Calculated properties

an interstitial H2 molecule in amorphous In-Ga-Zn oxide (In:Ga:Zn = 10:1:1), mean over sites beside voids by r2SCAN + transition-state theory (remark: a learned potential made the glass; not checked against measurements) => log10 of the lowest-barrier reaction rate (per second) from H2 to metal-bound H and hydroxyl at 100 °C in charge state 0 7.7, log10 of the lowest-barrier reaction rate (per second) from H2 to metal-bound H and hydroxyl at 250 °C in charge state 0 8.9, log10 of the lowest-barrier reaction rate (per second) from H2 to metal-bound H and hydroxyl at 400 °C in charge state 0 9.6
interstitial molecular H2 in amorphous gallium zinc oxide (Ga:Zn = 1:5), mean over sites beside voids by HSE06 + transition-state theory with r2SCAN prefactors (remark: a learned potential made the glass; not checked against measurements) => log10 of the lowest-barrier reaction rate (per second) from H2 to metal-bound H and hydroxyl at 100 °C in charge state 0 5.6, log10 of the lowest-barrier reaction rate (per second) from H2 to metal-bound H and hydroxyl at 250 °C in charge state 0 7.4, log10 of the lowest-barrier reaction rate (per second) from H2 to metal-bound H and hydroxyl at 400 °C in charge state 0 8.4
H at an interstitial site in amorphous In-Zn oxide (In:Zn = 1:3 at. ratio), mean over sites by r2SCAN + transition-state theory (remark: a learned potential made the glass; not checked against measurements) => log10 proton-transfer rate constant (s⁻¹) at 100 °C, O–H···O → O···H–O, lowest-barrier hop, q = +1 6.0, log10 proton-transfer rate constant (s⁻¹) at 250 °C, O–H···O → O···H–O, lowest-barrier hop, q = +1 8.0, log10 proton-transfer rate constant (s⁻¹) at 400 °C, O–H···O → O···H–O, lowest-barrier hop, q = +1 9.1
O vacancy occupied by two H in amorphous In-Ga-Zn oxide with In:Ga:Zn = 3:1:1, mean over sites by DD-PBE0 + transition-state theory with r2SCAN prefactors (remark: a learned potential made the glass; not checked against measurements; a larger cell would probably lower r2SCAN's barrier at most sites) => log₁₀(k/s⁻¹), 2 M–H → H2 via the lowest barrier, charge state 0, 100 °C -1.8, log₁₀(k/s⁻¹), 2 M–H → H2 via the lowest barrier, charge state 0, 250 °C 2.5, log₁₀(k/s⁻¹), 2 M–H → H2 via the lowest barrier, charge state 0, 400 °C 4.9
molecular H2 trapped interstitially in an amorphous In/Ga/Zn oxide, In:Ga:Zn = 1:3:6, mean over sites beside voids by r2SCAN + transition-state theory (remark: a learned potential made the glass; not checked against measurements) => log10 of the lowest-barrier reaction rate (per second) from H2 to metal-bound H and hydroxyl at 100 °C in charge state 0 5.6, log10 of the lowest-barrier reaction rate (per second) from H2 to metal-bound H and hydroxyl at 250 °C in charge state 0 7.3, log10 of the lowest-barrier reaction rate (per second) from H2 to metal-bound H and hydroxyl at 400 °C in charge state 0 8.2
H at an interstitial site in amorphous Ga-Zn oxide (Ga:Zn = 1:2 at. ratio), mean over sites by HSE06 + transition-state theory with r2SCAN prefactors (remark: a learned potential made the glass; not checked against measurements) => log10 proton-transfer rate constant (s⁻¹) at 100 °C, O–H···O → O···H–O, lowest-barrier hop, q = +1 6.0, log10 proton-transfer rate constant (s⁻¹) at 250 °C, O–H···O → O···H–O, lowest-barrier hop, q = +1 8.0, log10 proton-transfer rate constant (s⁻¹) at 400 °C, O–H···O → O···H–O, lowest-barrier hop, q = +1 9.1
molecular H2 trapped interstitially in an amorphous In/Ga/Zn oxide, In:Ga:Zn = 3:2:1, mean over sites beside voids by HSE06 + transition-state theory with r2SCAN prefactors (remark: a learned potential made the glass; not checked against measurements) => log10 of the lowest-barrier reaction rate (per second) from H2 to metal-bound H and hydroxyl at 100 °C in charge state 0 5.5, log10 of the lowest-barrier reaction rate (per second) from H2 to metal-bound H and hydroxyl at 250 °C in charge state 0 7.4, log10 of the lowest-barrier reaction rate (per second) from H2 to metal-bound H and hydroxyl at 400 °C in charge state 0 8.4
V_O defect in amorphous In-Ga-Zn oxide, In/Ga/Zn = 2/1/1, mean over sites by r2SCAN + transition-state theory (remark: a learned potential made the glass; not checked against measurements) => log10 rate constant (s⁻¹) at 100 °C for the lowest-barrier vacancy migration step, q = +2 4.8, log10 rate constant (s⁻¹) at 250 °C for the lowest-barrier vacancy migration step, q = +2 7.0, log10 rate constant (s⁻¹) at 400 °C for the lowest-barrier vacancy migration step, q = +2 8.3
single H substituting for one O in amorphous In–Zn oxide of composition In:Zn = 1:2, mean over sites by HSE06 (relaxed in HSE06) + transition-state theory with r2SCAN prefactors (remark: a learned potential made the glass; not checked against measurements; in r2SCAN it would probably ionise first at some sites) => log10 of the hop rate (s⁻¹) for the lowest-barrier H jump between metal atoms, charge state +1, 100 °C -8.5, log10 of the hop rate (s⁻¹) for the lowest-barrier H jump between metal atoms, charge state +1, 250 °C -2.1, log10 of the hop rate (s⁻¹) for the lowest-barrier H jump between metal atoms, charge state +1, 400 °C 1.4
interstitial H in amorphous Ga-Zn oxide (Ga:Zn = 5:1), mean over sites by HISS + transition-state theory with r2SCAN prefactors (remark: a learned potential made the glass; not checked against measurements) => log10 of the hop rate (s⁻¹) for the lowest-barrier H jump between metal atoms, charge state -1, 100 °C 1.9, log10 of the hop rate (s⁻¹) for the lowest-barrier H jump between metal atoms, charge state -1, 250 °C 5.1, log10 of the hop rate (s⁻¹) for the lowest-barrier H jump between metal atoms, charge state -1, 400 °C 6.9
O vacancy occupied by two H in amorphous In-Ga-Zn oxide with In:Ga:Zn = 2:1:3, mean over sites by HSE06 (relaxed in HSE06) + transition-state theory with r2SCAN prefactors (remark: a learned potential made the glass; not checked against measurements) => log10 of the hop rate (s⁻¹) for the lowest-barrier H jump between metal atoms, charge state 0, 100 °C 2.0, log10 of the hop rate (s⁻¹) for the lowest-barrier H jump between metal atoms, charge state 0, 250 °C 5.2, log10 of the hop rate (s⁻¹) for the lowest-barrier H jump between metal atoms, charge state 0, 400 °C 6.9
an interstitial H2 molecule in amorphous In-Zn oxide (In:Zn = 1:1), mean over sites beside voids by HSE06 + transition-state theory with r2SCAN prefactors (remark: a learned potential made the glass; not checked against measurements) => log10 k for the minimum-barrier hop of H2 to a new site (k in s⁻¹), q = 0, at 100 °C -2.8, log10 k for the minimum-barrier hop of H2 to a new site (k in s⁻¹), q = 0, at 250 °C 1.5, log10 k for the minimum-barrier hop of H2 to a new site (k in s⁻¹), q = 0, at 400 °C 3.9
interstitial hydrogen in amorphous indium gallium zinc oxide (In:Ga:Zn = 5:1:3), mean over sites by HISS + transition-state theory with r2SCAN prefactors (remark: a learned potential made the glass; not checked against measurements) => log10 proton-transfer rate constant (s⁻¹) at 100 °C, O–H···O → O···H–O, lowest-barrier hop, q = +1 3.2, log10 proton-transfer rate constant (s⁻¹) at 250 °C, O–H···O → O···H–O, lowest-barrier hop, q = +1 6.3, log10 proton-transfer rate constant (s⁻¹) at 400 °C, O–H···O → O···H–O, lowest-barrier hop, q = +1 7.7
H_i in amorphous Ga2O3, mean over sites by HSE06 (relaxed in HSE06) + transition-state theory with r2SCAN prefactors (remark: a learned potential made the glass; not checked against measurements) => log10 hopping rate [s⁻¹], metal-bound H to OH, lowest-Ea hop, charge state -1, 100 °C -3.9, log10 hopping rate [s⁻¹], metal-bound H to OH, lowest-Ea hop, charge state -1, 250 °C 1.0, log10 hopping rate [s⁻¹], metal-bound H to OH, lowest-Ea hop, charge state -1, 400 °C 3.8
interstitial H in amorphous In-Ga-Zn oxide (In:Ga:Zn = 3:1:2), mean over sites by r2SCAN + transition-state theory (remark: a learned potential made the glass; not checked against measurements) => log10 proton-transfer rate constant (s⁻¹) at 100 °C, O–H···O → O···H–O, lowest-barrier hop, q = +1 4.5, log10 proton-transfer rate constant (s⁻¹) at 250 °C, O–H···O → O···H–O, lowest-barrier hop, q = +1 6.9, log10 proton-transfer rate constant (s⁻¹) at 400 °C, O–H···O → O···H–O, lowest-barrier hop, q = +1 8.3
H at an interstitial site in amorphous In-Ga oxide (In:Ga = 2:1 at. ratio), mean over sites by HSE06 (relaxed in HSE06) + transition-state theory with r2SCAN prefactors (remark: a learned potential made the glass; not checked against measurements) => log10 proton-transfer rate constant (s⁻¹) at 100 °C, O–H···O → O···H–O, lowest-barrier hop, q = +1 4.3, log10 proton-transfer rate constant (s⁻¹) at 250 °C, O–H···O → O···H–O, lowest-barrier hop, q = +1 6.8, log10 proton-transfer rate constant (s⁻¹) at 400 °C, O–H···O → O···H–O, lowest-barrier hop, q = +1 8.2